PBE run on ordered IrPtGe0.5Si1.5 (space group #6), ε_biax = +1% in the (001) plane finished: mean atomic volume = 15.5 A^3/atom
MACE-MPA-0 (machine-learned potential) run on Sc4HfGeSi2O14 (space group #8) finished: mean atomic volume = 12.8 A^3/atom
PBE run on W2Mo5 (space group #12), pressure: 7.5 GPa finished: density of electronic states g(E) within roughly 0.2 eV on either side of the Fermi level = 0.564 states/eV per atom
PET-OMAD-S (machine-learned potential) run on InGa2SbAs2 (space group #156) finished: softest optical mode frequency at q = 0 (negative if unstable) = 40.70 cm-1
PBEsol run on ordered Mg0.2Cd0.2Hg0.6Se (space group #44) finished: Voigt–Reuss–Hill shear modulus = 14.36 GPa, E_VRH = 39.35 GPa, Poisson's ratio from the Hill-averaged bulk and shear moduli = 0.370, polycrystalline P-wave velocity = 3.224 km s⁻¹, transverse acoustic velocity v_T in polycrystalline form = 1.465 km s⁻¹, Debye temperature (elastic) = 161.7 K
PBE+D3(BJ) run on willemite-II silicon nitride (remark: doubtful: it includes the strain energy of another functional's geometry) finished: formation energy from the elements = -1.13 eV/atom; vs measured: Si3N4 (phase not stated): formation enthalpy -787.8 kJ/mol (298.15 K)
PBE+D3(BJ) run on HfVSSe3 (space group #156), +0.5% [1-100] uniaxial strain finished: average strain perpendicular to the loading direction = -0.104 %
r2SCAN run on Pd3Fe (space group #221), same cell size and shape as Ni3Fe finished: density of electronic states g(E) within roughly 0.2 eV on either side of the Fermi level = 0.623 states/eV per atom, average electron speed at the Fermi level = 4.284 10⁵ m/s, degree of spin polarisation around E_F = -46.11 %, maximum atom-resolved spin moment = 3.170 μB; vs measured: unstrained Pd3Fe (AuCu3 type, Pm-3m): ordered moment 2.73 μB (for Fe, literature value, atomic order possibly incomplete)
PBE+D3(BJ) run on Hf3Ta2S2Se8 (space group #8), ε_biax = +1% in the (010) plane finished: first-shell Hf bond distance (max.) = 2.726 Å, out-of-plane strain normal to (010) = -0.262 %
MACE-MPA-0 (machine-learned potential) run on TiCrN2 (space group #10) finished: formation energy from the elements = -1.09 eV/atom
PET-MAD-S 1.6 (machine-learned potential) run on Ta2NbN3 (space group #189) finished: mean atomic volume = 10.8 A^3/atom
r2SCAN run on PdAl (space group #221), same cell size and shape as NiAl finished: density of electronic states g(E) within roughly 0.2 eV on either side of the Fermi level = 0.266 states/eV per atom, average electron speed at the Fermi level = 11.46 10⁵ m/s